* wurtzite GaN (space group P63mc), Mn on Ga's site next to interstitial Be, charge +1, spin 5/2, about Cs symmetry, nucleus: Be with 3 N at 1.66 to 1.72 Å, 4 Ga at 2.27 to 2.61 Å and 1 Mn at 2.28 Å, part of the defect, 2.28 Å from the atom with the most spin: r2SCAN on HSE06 geometries isotropic ⁹Be hyperfine coupling a 0.62 MHz, axial ⁹Be hyperfine coupling b (A∥ = a + 2b) -0.80 MHz, quadrupole coupling eQVzz/h of ⁹Be 1.75 MHz, net spin on the atom (in its Voronoi cell) 0.025 electrons
* N2H4* → NH2NH* + H* on Ru(0001) already carrying 2.9 × 10¹⁴ PF3/cm², surface cell area 1.02 nm²: harmonic transition-state theory on rev-vdW-DF2 (remark: this method missed its lab check on clean surfaces' barriers; any barrier to entering the layer is left out) log10 of the reaction probability per collision from the gas (300 °C, if the layer doesn't block it) 0.0
* a single Ir adatom at an A step (with a square microfacet), with Co in every second site of its edge, of Ir(111): transition-state theory on r2SCAN+rVV10 with PBEsol's prefactor (remark: this method missed its lab check on barriers; the adatom is metastable, as it's lower once it enters or rearranges the surface; the added element's arrangement is assumed; the prefactor is assumed, and may be tenfold off) rate per path of descending the step by exchange (25 °C) 2.3e+09 s⁻¹
* ZnTe (space group F-43m, No. 216), Cl dopant on a Te site next to a P dopant on a Te site, charge 0, Cs symmetry, local vibrational mode: the 2nd highest of 9: r²SCAN harmonic wavenumber 347 cm-1, harmonic wavenumber (64-site cell, one k-point) 346 cm-1
* amorphous In-Ga oxide (In:Ga = 1:2), In atom (bonded to 6 O and 1 H; to 6 O without the defect; 2.11 Å from the defect) at an O vacancy with one H 2.3 Å away (charge -1; as H on metal; the missing O was bonded to 1 In and 3 Ga; the metals nearest to the vacant site are Ga at 1.6 Å, Ga at 1.7 Å, Ga at 2.3 Å, In at 2.7 Å and Ga at 3.3 Å): r²SCAN (remark: such values missed their lab check, which had only other elements; a learned potential made the glass; metals trap two of the electrons, and in HSE06 such forms are almost never as stable as charge +1) quadrupole coupling C_Q of ¹¹⁵In 134 MHz, field-gradient asymmetry η 0.43
* α-Al2O3 (space group R-3c), Ta on Al's site, net spin 2 μB at charge 0 and 3 μB at charge -1: r²SCAN (remark: such energies were too low in their lab check) vertical emission energy if radiative (electron capture at charge 0) 0.14 eV, vertical photoionization energy (electron release from charge -1) 2.27 eV, vertical emission energy if radiative (hole capture at charge -1) 4.88 eV, vertical photoionization energy (hole release from charge 0) 7.01 eV
* second intermediate in the aqueous cleavage of the Ge-O bond of GeF3-OSi(OH)3 (a cluster model of a silicate of Ge) by F⁻, 3 further explicit waters, etchant at 1 mol/L, associative path; at this point: adduct: ωB97M-V/SMD//B3LYP-D4 Ge-O Wiberg bond order (bond to the leaving group) 0.61, intrinsic atomic orbital charge on the central Ge 1.85 e, intrinsic atomic orbital charge on the leaving O -1.01 e
* a free-standing (-111) film of 6 cation layers cut from monoclinic (P21/c) ZrO2, bare, doped with 2 In for Zr and 1 O vacancy per 44 Å² cell, dopants in the second cation layer: r2SCAN+rVV10 (remark: not checked against measurements; includes a move of the O vacancy to the surface; the k-mesh can miss a band edge) ionisation energy (face near the dopants) 6.12 eV, ionisation energy (far face) 6.84 eV, electron affinity (face near the dopants) 2.74 eV, electron affinity (far face) 3.45 eV, calculated band gap (counting any surface states) 3.4 eV
* zinc-blende GaAs (space group F-43m), interstitial Ta, charge +2, spin 3/2, about Td symmetry, nucleus: As with 4 Ga at 2.45 to 2.46 Å, 6.34 Å from the atom with the most spin, mean of 24 alike: r2SCAN on HSE06 geometries quadrupole coupling eQVzz/h of ⁷⁵As 6.98 MHz, net spin on the atom (in its Voronoi cell) 0.004 electrons
* single Co adatom on 3% biaxially tensile-strained Ti(0001): transition-state theory on PBEsol (remark: not checked against measurements; the adatom is metastable, as it's lower once it enters or rearranges the surface; functionals disagree on its spin) rate per path of hopping in the easiest direction (25 °C) 4e+07 s⁻¹, rate per path of hopping in the easiest direction (100 °C) 3.9e+08 s⁻¹, rate per path of hopping in the easiest direction (250 °C) 5.2e+09 s⁻¹, rate per path of hopping in the easiest direction (400 °C) 2.2e+10 s⁻¹
* 4H-SiC, Sc dopant on a Si site next to a vanadium dopant on a Si site, 4H polytype, charge -1, spin 1/2, on the quasi-cubic site of Si and the quasi-cubic site of Si, about C1 symmetry, nucleus: Si with 4 C at 1.87 to 1.90 Å, 3.05 Å from the atom with the most spin, mean of 2 alike: DD-PBE0 on HSE06 geometries net spin on the atom (in its Voronoi cell) 0.008 electrons
* distorted form of the adsorbate-free c-TaN(100) surface, Cl atom (bonded to Si) of intact adsorbed Si2Cl6, coverage 0.65 per nm²: r2SCAN ΔSCF on r2SCAN+rVV10 geometries (remark: not checked against measurements; the thin slab distorts; the surface is metastable, as it has a lower form; partly dissociated, with a bond stretched by over 18%; the slab is probably too thin, so it may be 0.4 eV off) initial-state part of the Cl 2p3/2 shift (relative to Cl bonded to Si in gaseous Si2Cl6, after adding the adsorbate-free surface's work function) -1.31 eV
* non-crystalline In-Zn oxide of metal composition In:Zn = 5:1, 11 non-hydroxyl O atoms (those within 4 Å of the defect) at interstitial H (charge +1; as a hydroxyl; nearest metals In at 2.7 Å, Zn at 2.7 Å, In at 2.8 Å, In at 2.9 Å and In at 3.2 Å): r²SCAN (remark: not checked against measurements; a learned potential made the glass; includes a lasting rearrangement of the glass; without the cell's charged background, about 0.2 eV higher per unit of positive charge) mean initial-state O 1s binding-energy shift (relative to the same atoms without the defect) -0.07 eV
* monoclinic HfO2 (space group P21/c, No. 14), In dopant on a Hf site next to an Y dopant on a Hf site, charge -1, spin 1/2, about C1 symmetry, nucleus: O with 2 Hf at 2.14 to 2.18 Å, 1 In at 2.19 Å and 1 Y at 2.32 Å, 2.47 Å from the atom with the most spin: HSE (remark: this charge is never the stable one) principal ¹⁷O hyperfine value (smallest in size) 0.01 MHz, principal ¹⁷O hyperfine value (middle in size) 0.46 MHz, principal ¹⁷O hyperfine value (largest in size) -47.6 MHz, core-polarization part of the isotropic ¹⁷O hyperfine coupling 13.4 MHz
* an antiparallel bilayer of MgBr2 on HfSe2 in AbC AcB stacking, sites lettered from the bottom, anions in capitals, strained to a common lattice: r2SCAN+rVV10 (remark: not checked against measurements) interlayer spacing between the facing atomic planes 3.254 Å, electrostatic potential step (vacuum above minus below) 110.2 mV, interlayer shear mode of rigid layers 13.9 cm-1, interlayer breathing mode of rigid layers 28.8 cm-1, electron transfer from the lower layer to the upper -2.53 ×10¹² cm⁻²
* single Rh interstitial in borosilicate glass containing four B per 15 Si atoms, mean over cells' lowest sites: r²SCAN (remark: not checked against measurements; the glass is a bond-switching model) transition level above valence band (+2/+1) 0.52 eV, transition level above valence band (+1/0) 3.23 eV, transition level above valence band (0/-1) 4.22 eV